Computed values

crystal & system & functional & remark & result \\
\hline
amorphous Si3N4 with 4.3 NH2 and 4.3 NH per nm² & reaction [C6H4N3]* + Mo(CO)6 → [C6H4N3]Mo(CO)5* + CO at a full inhibitor layer of benzotriazole (bound by benzotriazole + NH2* → C6H4N3* + NH3; 3.4 per nm²), 1.16 nm² cell, gas at 10 Pa & transition-state theory on ωB97M-V//r2SCAN+rVV10 & not checked against measurements; its edge-sharing tetrahedra may be unusually reactive; one patch of a glass that a learned potential made; other bonds change too; the slab has a lower form; with estimated vibrations & Arrhenius activation energy of the reaction from the adsorbed state (250 °C) 1.62 eV; log10 of the rate constant of the reaction from the adsorbed state in s⁻¹ (250 °C) -3.3; log10 of the reverse rate constant in s⁻¹ (250 °C) 7.1; log10 of the reaction probability per collision (250 °C) -14.1 \\
clean Ru(0001) & reaction HfCl4 → HfCl3* + Cl* at a full inhibitor layer of 3-hexyne (bound by hexyne → C6H9* + ½ H2; 3.2 per nm²), 10 Pa gas pressure, 1.57 nm² cell & transition-state theory on rev-vdW-DF2//r2SCAN+rVV10 & not checked against measurements; an unconfirmed saddle; with estimated vibrations & Arrhenius activation energy of the reaction from the adsorbed state (250 °C) 1.22 eV; log10 of the rate constant of the reaction from the adsorbed state in s⁻¹ (250 °C) 0.3; log10 of the reverse rate constant in s⁻¹ (250 °C) 9.0; log10 of the forward rate per site in s⁻¹, ignoring the reverse reaction (250 °C) -9.4 \\
amorphous SiO₂ with 4.1×10¹⁴ OH/cm² & reaction O-H* + Hf(NMe2)4 → O-Hf(NMe2)3* + HNMe2 (Hf(NMe2)4 = tetrakis(dimethylamido)hafnium) at a full inhibitor layer of trimethoxy(phenyl)silane (bound by SiPh(OMe)3 + H* → SiC8H11O2* + CH4O; 2.1 per nm²), less one molecule per cell,, 10 Pa gas pressure, 1.45 nm² cell & transition-state theory on ωB97M-V//r2SCAN+rVV10 & not checked against measurements; a higher saddle may lie on the way; an unconfirmed saddle; one patch of a glass that a learned potential made; the reference layer relaxed to a lower form; the slab has a lower form; with estimated vibrations & Arrhenius activation energy of the reaction from the adsorbed state (250 °C) 0.12 eV; log10 of the rate constant of the reaction from the adsorbed state in s⁻¹ (250 °C) 9.6; log10 of the reverse rate constant in s⁻¹ (250 °C) -2.2; log10 of the reaction probability per collision (250 °C) -0.2 \\
clean W(110) & reaction Hf(NMe2)4 → C8H23HfN4* + H* (by C-H scission; Hf(NMe2)4 = tetrakis(dimethylamido)hafnium) at a full inhibitor layer of 1,3-dimethylimidazol-2-ylidene (bound by IMe → C5H7N2* + ½ H2; 3.4 per nm²), less one molecule per cell,, 10 Pa gas pressure, 1.48 nm² cell & transition-state theory on rev-vdW-DF2//r2SCAN+rVV10 & not checked against measurements; with estimated vibrations & Arrhenius activation energy of the reaction from the adsorbed state (250 °C) 0.53 eV; log10 of the rate constant of the reaction from the adsorbed state in s⁻¹ (250 °C) 3.4; log10 of the reverse rate constant in s⁻¹ (250 °C) 4.2; log10 of the reaction probability per collision (250 °C) -8.5 \\
amorphous HfO₂ with 6.7×10¹⁴ OH/cm² & reaction O-H* + Ru(dmpd)2 → O-Ru(dmpd)* + Hdmpd (Ru(dmpd)2 = bis(2,4-dimethylpentadienyl)ruthenium), 10 Pa gas pressure, 1.19 nm² cell & transition-state theory on r2SCAN+rVV10 & this method missed its lab check on sticking probabilities; an approximate top, which may be no true saddle; one patch of a glass that a learned potential made; the saddle may be that of another motion & Arrhenius activation energy of the reaction from the adsorbed state (250 °C) 1.47 eV; log10 of the prefactor of the reaction from the adsorbed state in s⁻¹ (250 °C) 12.5; log10 of the rate constant of the reaction from the adsorbed state in s⁻¹ (250 °C) -1.6; log10 of the reverse rate constant in s⁻¹ (250 °C) 8.9; log10 of the reaction probability per collision (250 °C) -6.3 \\